Calculated properties

bare monoclinic HfO2(001), surface O atom (bonded to 2 Hf, and to Zr of the adsorbate; 0.1 Å above the adsorbate-free surface's top heavy atom) beside intact adsorbed ZrCl4, coverage 0.95 per nm²; HSE06 ΔSCF on r2SCAN+rVV10 geometries (remark: its lab check passed, but had no case like this; the surface is metastable, as it has a lower form; partly dissociated, with a bond stretched by over 18%; a bond of the surface opens); O 1s core ionization energy (relative to the vacuum level of the surface with no adsorbate, calibrated using one experimental peak) 535.56 eV; O 1s binding energy shift relative to the substrate peak -0.48 eV